Formula  Space group  Case  Functional  Remark  Surface energy [J/m2]
NiCu2Ag3Al2  No. 129  (001) facet, non-spin-polarized  r2SCAN  -  1.01
KBa4Sr3Bi3Te3  R3  (3-1-21) surface  r²SCAN+rVV10  -  0.59
MnCr2O6  No. 136  (110) facet  r2SCAN  -  1.08
Sc5Zr2Ta3Os10  No. 12  (211) facet  r2SCAN  -  3.02
MoBS3  No. 164  (0001) facet  r²SCAN+rVV10  -  0.18
HgZr(BO3)2  R-3  (01-12) surface  r2SCAN  -  0.56
Ca5YWO5NF6  P1  (010) surface  r²SCAN+rVV10  -  0.94
Ag4(SO4)Te  P213  (210) surface  r2SCAN  -  0.42
SrLa6ThZr6N14  No. 148  (3-1-24) facet  r2SCAN  -  0.90
KPt5  P6/mmm  (30-31) surface  r2SCAN  -  1.29
Ti3Mo2Tc2  No. 63  (171) facet  r2SCAN  -  2.57
Mg2CdS3  No. 36  (010) facet  r²SCAN+rVV10  -  0.66
scheelite strontium tungstate  No. 88  (112) facet  r²SCAN+rVV10  -  0.79
CdScHf2N2  No. 194  (0001) facet  LDA  -  1.81
TiAg2Au  No. 129  (001) facet  r2SCAN  -  1.06
black dioptase (CuSiO3)  R-3  (10-11) surface  r2SCAN  -  0.65
Cs2SrBr4  Cmce  (101) surface  r2SCAN  -  0.16
TiWMn2Fe2Si2  I-42d  (110) surface, no spin  r2SCAN  -  3.04
metavanadic acid  No. 2  (121) facet  r²SCAN+U+rVV10  perhaps lowered by a distortion  0.46
RbGaSe2  C2/c  (10-1) surface  r²SCAN+rVV10  -  0.44
Hf2TiO6  No. 15  (311) facet  r²SCAN+U  -  1.18
ZrSe  No. 109  (112) facet  r²SCAN+rVV10  -  1.60
Ba2PdAl2Si3S12  No. 140  (110) facet  r2SCAN  -  0.32
Sr7Nb2O12  R-3  (01-12) surface  r2SCAN  -  1.05
NiAl6TiO12  No. 146  (0001) facet  r2SCAN  -  1.62
B2 rhodium aluminide  No. 221  (110) facet  r2SCAN  -  1.98
LaCuSb2  P4/nmm  (112) surface  r2SCAN  -  0.80
Cd2I2BrCl  No. 36  (021) facet  r2SCAN  -  0.10
Nb24As17S10  No. 8  (001) facet  r2SCAN  -  0.05
PdPt5  Cmmm  (151) surface  r2SCAN  -  1.84
SrLa2O4  No. 227  (211) facet  r2SCAN  may be polar  0.97
Cs2(N3)I  No. 139  (102) facet  r²SCAN+rVV10  -  0.27